- hydrogenated amorphous silicon carbide (SiC:H) with 42% H (modelled as Si40C44H60), reaction Si-C + CH3OH → Si-OCH3 + H-C of one molecule with one Si-C bond, at one 1.86 Å bond picked as typical, with the attacked Si bonded to 1 H and 3 C, and the leaving C to 4 Si at angles of 95°, 104° and 109° to the bond, in the product: r2SCAN+rVV10 (remark: the glass is a bond-switching model) net charge on the attacked Si by Bader partitioning 2.85 e, partial charge (Bader) on the leaving C -1.93 e, AIM charge on the oxygen atom from the reactant molecule -1.42 e, transferred-H Bader charge -0.09 e
- methyl-terminated OSG (SiCOH) with Me/Si = 1.0 (Si₂₂C₂₂O₃₃H₆₆ cell), reaction Si-O + H2S → Si-SH + H-O of one molecule with one Si-O bond, product state for one representative 1.63 Å bond, attacked Si coordinated to 3 O and 1 C, leaving O coordinated to 2 Si at 133° to that bond: r2SCAN+rVV10 (remark: the glass is a bond-switching model) net charge on the attacked Si by Bader partitioning 3.02 e, partial charge (Bader) on the leaving O -1.47 e, AIM charge on the sulfur atom from the reactant molecule -0.69 e, transferred-H Bader charge 0.64 e
- Si-rich a-SiN:H with 13 at.% H (Si₅₂N₅₆H₁₆ model), reaction Si-N + HBr → Si-Br + H-N of one molecule with one Si-N bond, at one 1.82 Å bond picked as typical, with the attacked Si bonded to 3 N and 1 Si, and the leaving N to 3 Si at angles of 104° and 113° to the bond, before the molecule comes: r2SCAN+rVV10 (remark: the glass is a bond-switching model) net charge on the attacked Si by Bader partitioning 1.92 e, partial charge (Bader) on the leaving N -2.28 e
- amorphous SiO_x network with stoichiometry x = 1.75 (represented by Si₄₀O₇₀), reaction Si-Si + NH3 → Si-NH2 + H-Si of one molecule with one Si-Si bond, at one 2.37 Å bond picked for a low transition state, with the attacked Si bonded to 2 O and 2 Si, and the leaving Si to 3 O and 1 Si at angles of 103°, 112° and 117° to the bond, in the product: r2SCAN+rVV10 (remark: the glass is a bond-switching model; other bonds change too) net charge on the attacked Si by Bader partitioning 2.27 e, partial charge (Bader) on the leaving Si 3.15 e, AIM charge on the nitrogen atom from the reactant molecule -1.66 e, transferred-H Bader charge -0.69 e